Computed values

r²SCAN+rVV10 run on KCuHgBr4 (space group #11) finished: field gradient Vzz (K) = 0.59 ×10²¹ V/m², field gradient's asymmetry (K) = 0.71, quadrupole coupling size (K) = 0.856 MHz, highest NQR line (K) = 0.463 MHz, field gradient Vzz (Cu) = 7.05 ×10²¹ V/m², field gradient's asymmetry (Cu) = 0.36